Calculated properties

Formula & Symmetry & Functional & Remark & Result & measured \\
\hline
cesium copper oxide (Cs$_{3}$CuO) & P6$_{3}$/mmc & MACE-MPA-0 (machine-learned potential) & - & polycrystalline shear modulus in the Voigt-Reuss-Hill approximation 6.37 GPa; VRH-averaged elastic modulus E 16.12 GPa; elastic constant C$_{11}$ 20.43 GPa; elastic constant C$_{12}$ 6.99 GPa; elastic constant C$_{13}$ 5.45 GPa; elastic constant C$_{33}$ 27.12 GPa & - \\
Ta4Nb2CN5 & Pm & PET-OMat-S (machine-learned potential) & - & polycrystalline shear modulus in the Voigt-Reuss-Hill approximation 169.0 GPa; VRH-averaged elastic modulus E 426.1 GPa & - \\
HfWO5 & Pmc21 & MACE-MPA-0 (machine-learned potential) & - & polycrystalline shear modulus in the Voigt-Reuss-Hill approximation 20.82 GPa; VRH-averaged elastic modulus E 52.05 GPa; Poisson's ratio from the Hill-averaged bulk and shear moduli 0.250; polycrystalline longitudinal sound velocity 3.269 km s⁻¹; transverse acoustic velocity v$_{T}$ in polycrystalline form 1.888 km s⁻¹; elastic Debye temperature θ$_{D}$ 238.3 K & - \\
Cd2Hg2SeTe3 & P3m1 & Stillinger-Weber (force field) & - & polycrystalline shear modulus in the Voigt-Reuss-Hill approximation 18.05 GPa; VRH-averaged elastic modulus E 47.70 GPa; elastic constant C$_{11}$ 70.43 GPa; elastic constant C$_{12}$ 33.70 GPa; elastic constant C$_{13}$ 29.87 GPa; elastic constant C$_{33}$ 72.48 GPa & - \\
Ga$_{3}$AlP$_{3}$Sb & Pmm2 & PET-OMat-S (machine-learned potential) & - & polycrystalline shear modulus in the Voigt-Reuss-Hill approximation 40.56 GPa; VRH-averaged elastic modulus E 101.0 GPa; maximum phonon frequency at Γ (simulation cell) 408.9 cm⁻¹ & - \\
ScVTa2O8 & Imm2 & MACE-MPA-0 (machine-learned potential) & - & polycrystalline shear modulus in the Voigt-Reuss-Hill approximation 89.59 GPa; VRH-averaged elastic modulus E 233.8 GPa; maximum phonon frequency at Γ (simulation cell) 801.9 cm⁻¹; ΔH$_{mix}$ relative to VTaO$_{4}$ (I41md) and ScTaO$_{4}$ (I41md) -1.112 meV per atom; Poisson's ratio from the Hill-averaged bulk and shear moduli 0.305; polycrystalline longitudinal sound velocity 6.842 km s⁻¹ & - \\
hafnium zirconium niobium nitride (Hf$_{3}$ZrNb$_{4}$N$_{8}$) & P$\bar{6}$m2 & PET-MAD-S 1.6 (machine-learned potential) & - & polycrystalline shear modulus in the Voigt-Reuss-Hill approximation 179.7 GPa; VRH-averaged elastic modulus E 430.6 GPa; elastic constant C$_{11}$ 485.6 GPa; elastic constant C$_{12}$ 140.2 GPa; elastic constant C$_{13}$ 83.79 GPa; elastic constant C$_{33}$ 553.1 GPa & - \\
Sr4SeS3 & Pm-3m & PET-OMAD-S+D3(BJ) (machine-learned potential) & - & polycrystalline shear modulus in the Voigt-Reuss-Hill approximation 33.26 GPa; VRH-averaged elastic modulus E 83.15 GPa; maximum phonon frequency at Γ (simulation cell) 215.6 cm⁻¹; ΔH$_{mix}$ relative to SrSe (Fm$\bar{3}$m) and SrS (Fm$\bar{3}$m) 10.71 meV per atom; Poisson's ratio from the Hill-averaged bulk and shear moduli 0.250; polycrystalline longitudinal sound velocity 4.911 km s⁻¹ & - \\
scandium indium nitride (ScInN$_{2}$) & C2/m & MACE-MPA-0 (machine-learned potential) & - & polycrystalline shear modulus in the Voigt-Reuss-Hill approximation 104.6 GPa; VRH-averaged elastic modulus E 260.9 GPa; Poisson's ratio from the Hill-averaged bulk and shear moduli 0.247; polycrystalline longitudinal sound velocity 6.982 km s⁻¹; transverse acoustic velocity v$_{T}$ in polycrystalline form 4.047 km s⁻¹; elastic Debye temperature θ$_{D}$ 580.8 K & - \\
vanadium tantalum niobium oxide (V$_{2}$TaNbO$_{8}$) & Imm2 & PET-OMat-S (machine-learned potential) & - & polycrystalline shear modulus in the Voigt-Reuss-Hill approximation 83.08 GPa; VRH-averaged elastic modulus E 219.1 GPa; maximum phonon frequency at Γ (simulation cell) 800.8 cm⁻¹; ΔH$_{mix}$ relative to VNbO$_{4}$ (I41md) and VTaO$_{4}$ (I41md) 0.266 meV per atom; Poisson's ratio from the Hill-averaged bulk and shear moduli 0.319; polycrystalline longitudinal sound velocity 7.202 km s⁻¹ & - \\
Ca$_{6}$SiCO$_{2}$ & Fm$\bar{3}$m & DFT (LDA) & doubtful & polycrystalline shear modulus in the Voigt-Reuss-Hill approximation 57.64 GPa; VRH-averaged elastic modulus E 137.7 GPa; Poisson's ratio from the Hill-averaged bulk and shear moduli 0.195; polycrystalline longitudinal sound velocity 7.356 km s⁻¹; transverse acoustic velocity v$_{T}$ in polycrystalline form 4.530 km s⁻¹; elastic Debye temperature θ$_{D}$ 562.9 K & - \\
bismuth selenide (Bi$_{2}$Se$_{3}$) & C2/m & PBE+D3(BJ) & - & polycrystalline shear modulus in the Voigt-Reuss-Hill approximation 23.82 GPa; VRH-averaged elastic modulus E 59.18 GPa & Bi2Se3 (R-3m): Young's modulus 110.2 GPa (Se-deficient, Bi-rich, c-axis-oriented film on InP(111), nanoindentation) \\